Computed values

## Ge₂Si₂C in Imm2, orthorhombic
r2SCAN+rVV10 results
calculated E_gap: 0.0 eV

## Ti5In2Bi in I4/mmm, (100) surface, 8.4 Å film
HSE06 hybrid DFT results
vacuum work function: 4.1 eV

## BiTl₂ScSe₄ in P2/m, monoclinic, neutral bismuth on the thallium site (site 1 of 2), cell size N_atoms = 32
HSE06 hybrid DFT results
remark: doubtful
calculated widest DOS gap near the Fermi level EF: 0.362 eV

## Al₈PdTi₂ in P4/mmm, tetragonal
TM results
D(E) averaged from about 0.4 eV below to about 0.4 eV above EF: 0.486 states/eV per atom

## PdTi₅ in Cmmm, orthorhombic
TM results
heat of formation: -0.2 eV/atom

## ZnHf₄C₂Sb in P6̄m2, hexagonal, neutral vacancy on the hafnium sublattice (site 1 of 2), cell size N_atoms = 32
r2SCAN meta-GGA results
D(E) averaged from about 0.4 eV below to about 0.4 eV above EF: 0.431 states/eV per atom

## BaMgAg in Pnma, (001) surface, 4.5 Å film
r2SCAN meta-GGA results
D(E) averaged from about 0.2 eV below to about 0.2 eV above EF: 0.865 states/eV per atom

## CsIO₃ (cesium iodate) in Pmn2₁, orthorhombic, germanium on the iodine site, substitution level 1/6
DFT-LDA results
total spin magnetic moment of the cell: 1 Bohr magnetons
highest spin magnetic moment among all atomic sites: 0.340 Bohr magnetons